Calculated properties

Compound, Symmetry, Case, Functional, Remark, Result
Sn3Ta2SSe9, P1, -, r2SCAN+D3(BJ), -, cell length a 3.705 angstrom; length of lattice vector b 7.232 angstrom; c 14.83 angstrom
HfS2, R-3m, "atomically thin sheet, 1 layer", HSE06+D3, -, cleavage energy 0.22 J/m^2
(10-10)-oriented InCuLa surface, P-62m, 6.4 Å film, DFT-HSE06, doubtful: it includes the strain energy of another functional's geometry, E_surf 1.11 J/m^2
Pd2Ti, I4/mmm, "Na-for-Ti substitution, 1 in 9", r2SCAN+SOC, -, ΔE_sub 2.72 eV